First-principles data

crystal; symmetry; functional; remark; net spin moment [μB/atom]
CrAlPr2O6; R-3, no. 148; r²SCAN; 4f moments left out; 0.00
Al2CoLi; P4/mmm, no. 123; GGA-PBE; -; 0.00
In2CaS4; P-3m1, no. 164; r2SCAN+rVV10; -; 0.00
Yb2SiO4; Fddd; r²SCAN; -; 0.00
ZrPrSb; I4/mmm, no. 139; r2SCAN+rVV10; 4f moments left out; 0.13
Cu3VWO7; R3m; GGA-PBE; -; 0.00
AgMnS2O8; P-1, no. 2; r2SCAN+U; -; 0.33
La4PI5; C2/c, no. 15; r2SCAN+rVV10; -; 0.00